Calculated properties

crystal; symmetry; system; functional; remark; result
second transition state in the aqueous cleavage of the Si-Si bond of SiH(SiH3)F-SiH3 (a cluster model of silicon) by water (helped by H3PO4); -; "3 further explicit waters, etchant at 1 mol/L, associative path; at this point: Si-Si breaks"; B3LYP-D4/C-PCM; -; "Si(central)–Si(leaving) bond length 3.385 Å; abs(ν_imag) 100 cm⁻¹"
CF2 on a GaAs(110) slab terminated by one OH per top Ga atom and one H per top As atom; -; molecular adsorbate, areal density 0.74 nm⁻²; r2SCAN+rVV10; "the surface is metastable, as it has a lower form; at best metastable, as a reacted form is lower in r2SCAN+rVV10; a bond of the surface opens"; "adsorbate charge state from Bader charge analysis (net charge, electron gain negative) -0.71 e; vacuum level shift ΔE_vac due to adsorption 0.26 eV"
alpha-gallium nitride; -; lithium interstitial paired with manganese incorporated on the gallium sublattice, charge +1, spin 2, about C1 symmetry, nucleus: Mn with 4 N at 1.91 to 2.13 Å and 1 Li at 2.35 Å, part of the defect and with the most spin; PBEsol on HSE06 geometries; not checked against measurements; nuclear quadrupole coupling constant of ⁵⁵Mn -47.2 MHz
additional yttrium atom in the amorphous W2C matrix; -; inserted into the largest voids, then relaxed, average over sites; RPBE on r2SCAN geometries; "not checked against measurements; a learned potential made the glass"; E_sol (ref. bulk Y) 0.35 eV
dissociation of adsorbed AlCl2F into AlClF* and Cl* on Al-terminated NiAl(100); -; -; RPBE//rev-vdW-DF2; this method puts whole depositions too far uphill; ΔE of reaction with adsorbates at infinite separation -0.08 eV
reaction Ge(GeH3)(OH)2-GeH3 + HF2⁻ (Ge-Ge cleavage, aqueous, Ge cluster model); -; 1 extra explicit H2O, 1 M etchant, associative mechanism; r2SCAN-D4/SMD//B3LYP-D4; "this method missed its lab check; with so few waters the separated reactants lie too high, so the etchant seems too reactive"; "free energy of the pre-reaction complex with respect to the isolated reactants at 25 °C 10.4 kJ/mol; Gibbs free energy of the first transition state (Ge-F bond formation) relative to the separated reactants at 25 °C 54.3 kJ/mol; Gibbs free energy at 25 °C of adduct intermediate Int1 referenced to the infinitely separated reactants 31.3 kJ/mol; G(TS2) − G(separated reactants) for the Ge–Ge bond-breaking step at 25 °C 105.7 kJ/mol; ΔG(IM2) relative to isolated reactants (bond cleaved, new group on central atom, T = 25 °C) 103.3 kJ/mol; G(TS3, 2 H transfers) − ΣG(isolated reactants) at 25 °C 95.2 kJ/mol"
amorphous In-Zn-O with In:Zn = 5:1; -; "In atom (bonded to 5 O; to 6 O without the defect; 2.49 Å from the defect) at an O vacancy (charge 0; the missing O was bonded to 3 In and 1 Zn; nearest metals In at 2.0 Å, In at 2.2 Å, In at 2.5 Å, Zn at 3.3 Å and In at 3.5 Å)"; r2SCAN; "such values missed their lab check, which had only other elements; a learned potential made the glass; it may ionize in a larger cell"; "¹¹⁵In quadrupolar coupling constant C_Q -272 MHz; electric-field-gradient (EFG) asymmetry η 0.44"
Mo adatom on a free-standing 1T-SnS2 monolayer containing a single top-layer S vacancy; -; -; RPBE on r2SCAN+rVV10 geometries; "the same calculation in r2SCAN+rVV10 missed its lab check; may not be converged"; transition-state energy for passing through the sheet, relative to an adatom on the pristine sheet 0.62 eV
bare Si0.5Ge0.5(100) with buckled dimers (p(2×2)); -; "etch step (*Ge)2(*SiCl)GeCl → (*Ge)2GeCl2 + *Si (Cl moving from its neighbour; once the site has reacted with 1 Cl2), cell area 1.22 nm²"; RPBE//r2SCAN+rVV10; "r2SCAN+rVV10 missed its lab check on barriers; one random arrangement of the alloy"; activation energy barrier 2.04 eV
rearranged form of fluorinated β-Ga2O3(010), with terminal F and bridging F; -; recoil ejection of O from the surface, 12.45 eV recoil of an O lying 1.75 Å below the topmost atom (3 O-Ga bonds to the surface) at 50° to the outward normal, random open azimuth, 1.37 nm² supercell, 0 K, one trajectory; r2SCAN molecular dynamics; -; "peak restoring force on O 4.36 eV/Å; outward normal displacement of O at peak force 0.84 Å; polar angle of the outgoing velocity as the O comes free 33 °; surface-parallel component of the O kinetic energy at escape 0.25 eV; lattice kinetic energy as the departing O atom clears the slab 2.10 eV; Δr_max of the slab atoms as the ejected O comes clear 0.61 Å"
Hf0.5Zr0.5O2:(La,W) in the polar Pca2₁ phase, on 6.25% and 3.12% of cation sites respectively; -; 0 GPa, Zr15Hf14La2WO64 quasirandom supercell, single configuration; HSE06; not checked against measurements; one third of the trace of the optical dielectric tensor 4.58
AlInP2; P-4m2; carbon incorporated on the indium sublattice; r2SCAN with HSE06 band edges; this method missed its lab check; "most positive thermodynamically stable charge state 1 e; lower end of the stable charge-state range -1 e"
Y-doped m-HfO2 (P21/c), 6.25 cat% Y, with 1.56% compensating O vacancies; -; film constrained in plane to the (001) net of the polar phase, biaxially strained by -2%, own lowest-energy orientation, alloy modeled by one Hf30Y2O63 SQS; PBEsol; not checked against measurements; energy difference from the polar Pca2_1 film, E − E_film(Pca2_1) -36.9 meV per formula unit
4H-SiC; P63mc; Mg on Si's site next to Mg on Si's site, on the quasi-cubic site of Si and the quasi-cubic site of Si, net spin 2 μB at charge -2 and 1 μB at charge -3; r2SCAN; "the spin is unsure; the pair isn't bound at some charges; this method missed its lab check"; "(−3/−2) CTL above the VBM 1.21 eV; (−3/−2) CTL below the CBM 1.40 eV"
monoclinic hafnium oxide; -; silver incorporated on the hafnium sublattice, charge 0, spin 1/2, about C1 symmetry, nucleus: Hf with 7 O at 2.07 to 2.16 Å, 2.07 Å from the atom with the most spin; r2SCAN on HSE06 geometries; the isotropic part lacks core polarization; "¹⁷⁷Hf isotropic hyperfine parameter a_iso -23.6 MHz; ¹⁷⁷Hf anisotropic hyperfine parameter b (A∥ = a + 2b) 0.67 MHz"
bare rutile-phase TiO2(110) slab; -; ligand transfer O* + PCl3 → O-PCl2* + Cl*, which hands Cl to a top Ti atom (originally bonded to 5 O), 1.15 nm² supercell; r2SCAN+rVV10; "not checked against measurements; its electronic state is in doubt; sensitive to the slab's thickness; the surface has already gained unpaired spins"; E_ads of the reactant prior to reaction (more negative = stronger binding) -0.84 eV
dissociation of adsorbed AlCl3 into adsorbed AlCl2 and Cl on the F-covered, Al-terminated RuAl(100) surface (13.0 F nm⁻²); -; supercell area of 1.07 nm²; harmonic transition-state theory on rev-vdW-DF2; "this method missed its lab check on clean surfaces' barriers; the surface itself rearranges; the layer rearranges into a higher form than its reference, and a lower one may exist; the barrier may be too high, as the path starts above the reactants' lowest state; the saddle has no imaginary mode on a rigid slab; may be too fast, as any rise to the separated fragments isn't counted"; "log10 of the forward rate coefficient in s⁻¹ at 200 °C 7.9; log10 of the forward rate coefficient in s⁻¹ at 300 °C 8.6; log10 of the forward rate coefficient in s⁻¹ at 400 °C 9.1"
amorphous In-Ga-Zn oxide (In:Ga:Zn = 2:1:3); -; "14 O atoms (those within 4 Å of the defect) at an O vacancy holding one H (charge +1; as H on metal; the missing O was bonded to 1 In, 1 Ga and 1 Zn; nearest metals Zn at 1.9 Å, In at 2.2 Å, In at 3.0 Å, Zn at 3.1 Å and Zn at 3.1 Å)"; r2SCAN; "not checked against measurements; a learned potential made the glass; includes a lasting rearrangement of the glass; without the cell's charged background, about 0.2 eV higher per unit of positive charge"; average initial-state O 1s BE shift vs. the same atoms in the defect-free cell 0.06 eV
substitutionally doped 2H-WS2 (P63/mmc, F on S, site fraction 6.25%, N_F = 2.3×10²¹ cm⁻³); -; bulk, supercell with neutral dopants, fixed undoped r2SCAN+rVV10 lattice, Wyckoff site symmetry m, spin-orbit coupling omitted; HSE06 on r2SCAN+rVV10 geometries; "not checked against measurements; another form is close in energy, and other methods may prefer it"; "shift on doping of the fourth-lowest level into which the conduction band edge splits (majority spin) 0.258 eV; spectral weight of the fourth-lowest level into which the conduction band edge splits (majority spin) 22 %"
diamond-cubic Ge; Fd-3m; Be on Ge's site, in its lowest form at each charge; HSE06; -; "E_f(strained) − E_f(unstrained) for q = -2 at E_F = E_VBM, hydrostatic ΔV/V_0 = -1.5% -70 meV; E_f(strained) − E_f(unstrained) for q = -2 at E_F = E_VBM, hydrostatic ΔV/V_0 = +1.5% 64 meV; strain-induced shift in formation energy under -2% in-plane biaxial strain on (001), q = -2, E_F = E_VBM -332 meV; strain-induced shift in formation energy under +2% in-plane biaxial strain on (001), q = -2, E_F = E_VBM -252 meV; formation energy relative to the unstrained crystal at -1% strain under [110] uniaxial stress, charge -2, Fermi energy at the valence band edge -166 meV; formation energy relative to the unstrained crystal at +1% strain under [110] uniaxial stress, charge -2, Fermi energy at the valence band edge -60 meV"
2nd TS of Ti-O scission in TiO2 wet etching (etchant H3PO4, water solvent, cluster model Ti(OH)3-OTi(OH)3); -; "no further explicit waters, etchant at 1 mol/L, a path on which the metal first binds the new group; at this point: Ti-O forms"; ωB97M-V/SMD//B3LYP-D4; -; "Ti(central)–O(leaving) Wiberg index 0.87; intrinsic atomic orbital partial charge on the central titanium atom 1.49 e; leaving-oxygen IAO charge -0.71 e; Wiberg index of the developing Ti···O bond 0.07"
uncovered (0001) face of cobalt; -; O atom (bonded to C, and to 2 Co of the surface) of intact adsorbed tricarbonyl(1,3-cyclohexadiene)ruthenium, surface coverage 1.19 nm⁻²; r2SCAN on r2SCAN+rVV10 geometries; -; "ground-state partial charge on O from Bader analysis -1.18 e; Bader charge on O in the core-hole state, including the charge of the hole -0.79 e; increase in the adsorbate's Bader electron population with the core hole (an overestimate of the charge transfer) 0.85"
interstitial O near the interface of monoclinic HfO2(001) on amorphous SiO2; -; 5.2 Å into the amorphous SiO2 from interface 2, bonded to 1 O + 2 Si at charge +1, bonded to 2 Si at charge -2; HISS; "one site in one model; shallow levels aren't counted; the defect moves or rebonds away from this site"; "q_stable at E_F = E_VBM of monoclinic HfO2 1 e; stable charge with the Fermi level at the CBM of monoclinic HfO2 -2 e"
amorphous In-Zn-O with In:Zn = 1:1; -; "O atom (bonded to 2 In and 2 Zn; 3.58 Å from the defect) at interstitial H (charge -1; as H on metal; nearest metals Zn at 1.6 Å, In at 2.0 Å, Zn at 2.4 Å, Zn at 2.7 Å and Zn at 3.1 Å)"; LAK on r2SCAN geometries; "such values missed their lab check; a learned potential made the glass; usually not the lowest form at this charge; includes a lasting rearrangement of the glass; the sign means little, as η is near 1"; electric quadrupole coupling constant C_Q of the O-17 nucleus -2.42 MHz